Computed values

With r2SCAN, we obtain for monoclinic sodium cadmium oxide Na$_2$Cd$_3$O$_4$ (space group C2/m) a distance to the next valence band of 0.13 eV.
Calculations on monoclinic potassium manganese tin oxide KMnSn$_3$O$_8$ (space group Cm) with HSE06 yield a calculated least direct gap of 1.55 eV and a calculated band gap with spin-orbit coupling of 1.53 eV.
With r2SCAN + spin-orbit coupling, we obtain for C26H18F8N4O8 (space group P-1) a valence spin splitting of 0.00 meV, a valence spin splitting coefficient α of 0.00 eV Å, a conduction spin splitting of 0.00 meV and a conduction spin splitting coefficient α of 0.00 eV Å.
Calculations on orthorhombic hafnium titanium arsenide Hf$_3$Ti$_4$As$_4$ (space group Immm) with r2SCAN yield a unscreened plasma energy of free electrons of 2.97 eV, a least unscreened plasma energy over polarisations of 2.64 eV, a lowest plasmon of 19.37 eV, a sunlight absorbed by an opaque piece of 47 %, a daylight through a 10 nm film of 23 % and a width of hyperbolic range of 0.00 eV.
With r2SCAN, we obtain for β-AgCuPO$_4$ a log moment slope with log volume of -0.02 and a hydrostatic bulk modulus of 74.3 GPa.
Calculations on orthorhombic HfRhCu intermetallic (space group Cmcm) with r2SCAN (remark: metallic, and in good metals electrons carry most of the heat) yield a bulk over shear modulus of 3.13, a longitudinal sound speed of 4.59 km/s, a transverse sound speed of 2.17 km/s, a mean sound speed of 2.44 km/s, a Debye temperature of 290 K and a minimum lattice thermal conductivity of 0.79 W/(m K).
Calculations on tetragonal ordered Rb$_{0.75}$K$_{0.25}$O$_2$ (space group I$\bar{4}$2m) with r2SCAN yield a net moment of 0.0 μB per atom.
Calculations on Ba2SbAs (space group Cm) with r2SCAN+rVV10 yield a states at the Fermi level of 0.024 per eV per atom.